DFT results

transition-state theory on rev-vdW-DF2 with r2SCAN+rVV10's prefactor gives an isolated Pb atom on TiN(111) capped with a complete layer of O on the lattice sites of the next N layer (remark: the same calculation in r2SCAN+rVV10 missed its lab check on barriers; an idealized termination) a single-path hopping rate in the most favorable direction at 25 °C of 4.2e+07 s⁻¹, a single-path hopping rate in the most favorable direction at 100 °C of 3.5e+08 s⁻¹, a single-path hopping rate in the most favorable direction at 250 °C of 3.9e+09 s⁻¹ and a single-path hopping rate in the most favorable direction at 400 °C of 1.5e+10 s⁻¹.
ωB97X-D3(BJ) gives the gas-phase formation of BBr<sub>2</sub>Cl and TiBrCl<sub>3</sub> from BBr<sub>3</sub> and TiCl<sub>4</sub> via ligand exchange an entropy of the singlet transition state for step 2 of 2 relative to the separated reactants at 298 K and 1 bar of -162.5 J/(mol K) and a zero-point energy contribution to the transition-state enthalpy relative to the separated reactants (singlet pathway, step 2 of 2) of 0.9 kJ mol⁻¹.
harmonic transition-state theory on r2SCAN+rVV10//rev-vdW-DF2 gives the reaction NiCp2* → Ni(Cp)* + (Cp)* on Ni/Si-terminated NiSi(111) precovered with 5.2 Cl per nm² (1.54 nm² of surface per periodic cell) (remark: the same calculation in rev-vdW-DF2 missed its lab check on clean surfaces' barriers; the layer rearranges into a higher form than its reference, and a lower one may exist; the search may have missed a lower arrangement of the layer; any barrier to entering the layer is left out; DFT didn't follow the whole path; may be too fast, as any rise to the separated fragments isn't counted) a log10 of the probability of reaction per impinging gas molecule at 300 °C, provided the layer does not block it of -11.9.
HISS predicts that the W_Hf defect near the amorphous HfO<sub>2</sub>/1L WSe<sub>2</sub> interface (2.7 Å deep in the a-HfO<sub>2</sub> layer measured from interface 1, bonded to 7 O) (remark: one site in one model; shallow levels aren't counted) has an energetically favoured charge state with the Fermi level at the valence-band maximum of single-layer WSe<sub>2</sub> of 2 e and an energetically most favourable defect charge with the Fermi level at the CB edge of a single WSe<sub>2</sub> layer of 0.00 e.